Computed values

GeBi3SbTe7 (P3m1), +3% biaxial strain in the (0001) plane
functional: DFT (PBE)
computed band gap: 0.24 eV

3R-MoS2 (R3m), +3.6% uniaxial strain along [11-20]
functional: GW (G0W0 from PBE)
computed band gap: 1.10 eV